{"formula": "RbZnBr3", "sg": "P63/mmc", "case": "(10-10) surface, 12.7 Å film", "xc": "PBEsol", "average nearest-neighbor distance [Å]": 2.775, "slab thickness d between the centres of the outermost atoms [Å]": 10.48, "shortest nearest-neighbor distance [Å]": 2.556}
{"formula": "ordered NiGe₀.₅Si₀.₅", "sg": "P2₁/m", "case": "(0 1 0) surface, 5.1-Å-thick slab", "xc": "PBEsol", "average nearest-neighbor distance [Å]": 2.264, "slab thickness d between the centres of the outermost atoms [Å]": 3.491, "shortest nearest-neighbor distance [Å]": 2.235}
{"formula": "BaAgNiP2", "sg": "I-4m2", "case": "(100) surface, 6.2 Å film", "xc": "PBEsol", "average nearest-neighbor distance [Å]": 2.451, "slab thickness d between the centres of the outermost atoms [Å]": 4.858, "shortest nearest-neighbor distance [Å]": 2.172}
{"formula": "Ti2GeSi3", "sg": "P2/c", "case": "(001) surface, 8.6 Å film", "xc": "PBEsol", "average nearest-neighbor distance [Å]": 2.514, "slab thickness d between the centres of the outermost atoms [Å]": 6.930, "shortest nearest-neighbor distance [Å]": 2.451}
{"formula": "wolframite-type TaScO₄", "case": "(0 0 1) surface, 5.1-Å-thick slab", "xc": "LDA", "average nearest-neighbor distance [Å]": 1.890, "slab thickness d between the centres of the outermost atoms [Å]": 4.170, "shortest nearest-neighbor distance [Å]": 1.820}
{"formula": "PdNiSi", "sg": "F4̄3m", "case": "(1 1 0) surface, 9.8-Å-thick slab", "xc": "PBE", "average nearest-neighbor distance [Å]": 2.361, "slab thickness d between the centres of the outermost atoms [Å]": 7.891, "shortest nearest-neighbor distance [Å]": 2.321}
{"formula": "SnPb₄Se₅", "sg": "I4/mmm", "case": "(1 0 0) surface, 6.6-Å-thick slab", "xc": "PBE", "average nearest-neighbor distance [Å]": 2.872, "slab thickness d between the centres of the outermost atoms [Å]": 4.293, "shortest nearest-neighbor distance [Å]": 2.735}
{"formula": "TaNbW2", "sg": "C2/c", "case": "(001) surface, 4.6 Å film", "xc": "PBE", "average nearest-neighbor distance [Å]": 2.608, "slab thickness d between the centres of the outermost atoms [Å]": 2.263, "shortest nearest-neighbor distance [Å]": 2.552}
{"formula": "Mn₂P", "sg": "P6̄2m", "case": "(101̄0) surface, 20.8-Å-thick slab", "xc": "PBEsol", "average nearest-neighbor distance [Å]": 2.286, "slab thickness d between the centres of the outermost atoms [Å]": 19.36, "shortest nearest-neighbor distance [Å]": 2.217}
{"formula": "rock-salt LuS", "sg": "Fm3̄m", "case": "(1 1 0) surface, 5.6-Å-thick slab", "xc": "PBEsol", "average nearest-neighbor distance [Å]": 2.606, "slab thickness d between the centres of the outermost atoms [Å]": 3.865, "shortest nearest-neighbor distance [Å]": 2.554}
{"formula": "ordered In₀.₅Ga₀.₅Sb₀.₅As₀.₅", "sg": "P3m1", "case": "(112̄0) surface, 6.4-Å-thick slab", "xc": "PBEsol", "average nearest-neighbor distance [Å]": 2.563, "slab thickness d between the centres of the outermost atoms [Å]": 5.117, "shortest nearest-neighbor distance [Å]": 2.456}
{"formula": "ordered BeCd₀.₅Zn₀.₅Te₁.₅Se₀.₅", "sg": "Cm", "case": "(0 1 0) surface, 4.1-Å-thick slab", "xc": "PBEsol", "average nearest-neighbor distance [Å]": 2.334, "slab thickness d between the centres of the outermost atoms [Å]": 3.080, "shortest nearest-neighbor distance [Å]": 2.151}
{"formula": "Sr2MnO4", "sg": "I4/mmm", "case": "(001) surface, 12.5 Å film", "xc": "PBE", "remark": "not the ground state", "average nearest-neighbor distance [Å]": 2.111, "slab thickness d between the centres of the outermost atoms [Å]": 10.17, "shortest nearest-neighbor distance [Å]": 1.918}
{"formula": "Zn2SSe", "sg": "P3m1", "case": "(11-20) surface, 9.9 Å film", "xc": "PBE", "average nearest-neighbor distance [Å]": 2.357, "slab thickness d between the centres of the outermost atoms [Å]": 8.498, "shortest nearest-neighbor distance [Å]": 2.259}
{"formula": "NiMoSi", "sg": "F4̄3m", "case": "(1 1 0) surface, 7.9-Å-thick slab", "xc": "PBE", "average nearest-neighbor distance [Å]": 2.384, "slab thickness d between the centres of the outermost atoms [Å]": 5.957, "shortest nearest-neighbor distance [Å]": 2.329}
{"formula": "AlAg", "sg": "P6̄m2", "case": "(112̄0) surface, 4.5-Å-thick slab", "xc": "PBE", "average nearest-neighbor distance [Å]": 2.658, "slab thickness d between the centres of the outermost atoms [Å]": 2.892, "shortest nearest-neighbor distance [Å]": 2.653}
{"formula": "BAlAsBi", "sg": "R3m", "case": "(112̄0) surface, 3.9-Å-thick slab", "xc": "PBEsol", "average nearest-neighbor distance [Å]": 2.181, "slab thickness d between the centres of the outermost atoms [Å]": 2.503, "shortest nearest-neighbor distance [Å]": 2.010}
{"formula": "hexagonal FeTe", "sg": "P6₃/mmc", "case": "(101̄0) surface, 3.6-Å-thick slab", "xc": "PBE", "average nearest-neighbor distance [Å]": 2.617, "slab thickness d between the centres of the outermost atoms [Å]": 2.422, "shortest nearest-neighbor distance [Å]": 2.531}
{"formula": "ordered Sn₀.₅Si₁.₅Ge₃Pb", "sg": "P31m", "case": "(101̄0) surface, 6.2-Å-thick slab", "xc": "r2SCAN", "average nearest-neighbor distance [Å]": 2.442, "slab thickness d between the centres of the outermost atoms [Å]": 5.018, "shortest nearest-neighbor distance [Å]": 2.312}
{"formula": "Sn₂ZnO₅", "sg": "Cmcm", "case": "(0 0 1) surface, 15.6-Å-thick slab", "xc": "PBE", "average nearest-neighbor distance [Å]": 2.017, "slab thickness d between the centres of the outermost atoms [Å]": 13.97, "shortest nearest-neighbor distance [Å]": 1.904}
{"formula": "NiPtGe₂", "sg": "Pmn2₁", "case": "(1 0 0) surface, 3.6-Å-thick slab", "xc": "PBEsol", "average nearest-neighbor distance [Å]": 2.459, "slab thickness d between the centres of the outermost atoms [Å]": 2.796, "shortest nearest-neighbor distance [Å]": 2.459}
{"formula": "NbSiAs", "sg": "P4/nmm", "case": "(100) surface, 10.5 Å film", "xc": "PBE", "average nearest-neighbor distance [Å]": 2.587, "slab thickness d between the centres of the outermost atoms [Å]": 8.748, "shortest nearest-neighbor distance [Å]": 2.447}
{"formula": "ordered Bi₂Te₂.₅S₀.₅", "case": "isolated sheet", "xc": "PBE", "average nearest-neighbor distance [Å]": 3.008, "vertical distance between the top and bottom atoms [Å]": 7.681, "lattice parameter a [Å]": 4.358, "b [Å]": 7.545, "average distance from Te to its 3 nearest neighbors [Å]": 3.146, "average distance from S to its 3 nearest neighbors [Å]": 2.783}
{"formula": "TaB", "case": "(001) surface slab, approx. thickness 8 Å, Mo instead of the outermost Ta", "xc": "PBEsol", "average nearest-neighbor distance [Å]": 2.045, "vertical distance between the top and bottom atoms [Å]": 6.074, "nearest-neighbour separation between a substitutional atom and the host film [Å]": 2.269}